First-principles data

Within HSE, a vacant In site near the interface of HfO2 with In-terminated InAs(001) (1.0 Å into the InAs from interface 2, the lower cation-terminated (001) face of InAs against HfO2, at a site bonded to 2 As + 2 O) (remark: one site in one model; the defect moves or rebonds away from this site) is found to have a net spin moment (charge state +2) of 1 μB, a shortest distance across the vacancy, O-As (charge state +2) of 1.76 Å and a largest Hirshfeld spin of one atom, on In (charge state +2) of 0.41 μB.
Within HISS, a complex of added H and an O dangling bond (two Al nearest neighbors) in the vicinity of the a-Al2O3/single-layer MoS2 interface (1.3 Å into the amorphous Al2O3 from interface 1) (remark: one site in one model; the defect moves or rebonds away from this site; a lower structure may be missing; not checked against measurements) is found to have a binding energy (positive if bound) relative to a free H atom (Fermi level at mid-gap of monolayer MoS2) of 4.56 eV and a binding energy (positive if bound) relative to a free H atom (Fermi level at the CBM of monolayer MoS2) of 3.49 eV.
Within r²SCAN+rVV10//rev-vdW-DF2, the reaction Al(C2H5)* + H* → Al* + C2H6* on Al-terminated D023-ZrAl3(110) (remark: this method puts whole depositions too far uphill) is found to have a reaction energy (each species adsorbed separately) of 0.04 eV.
Within r²SCAN+rVV10, the etch step *OH + *OH → *O + H2O(g) (H2O forming from OH and a neighbouring OH; once the site has reacted with 2 HF) on adsorbate-free β-Ga2O3(010) (1.37 nm² cell) (remark: not checked against measurements; the initial surface may have a lower form; the product is barely a minimum; the surface is metastable, as it has a lower form) is found to have a reaction energy (to the adsorbed products, before desorption) of 1.74 eV.